formula & case & method & remark & binding energy of occupied level 31 (counted from the highest, with levels of like energy grouped) [eV] & binding energy of occupied level 32 (counted from the highest, with levels of like energy grouped) [eV] & binding energy of occupied level 33 (counted from the highest, with levels of like energy grouped) [eV] & binding energy of occupied level 34 (counted from the highest, with levels of like energy grouped) [eV] & binding energy of occupied level 35 (counted from the highest, with levels of like energy grouped) [eV] & binding energy of occupied level 36 (counted from the highest, with levels of like energy grouped) [eV] \\
\hline
gaseous CoCl2(tmeda) & name: dichloro(tetramethylethylenediamine)cobalt & G0W0@ωB97X-D3(BJ)//ωB97X-D3(BJ) & not checked against measurements & 16.0 & 16.1 & 16.5 & 16.6 & 17.1 & 17.7 \\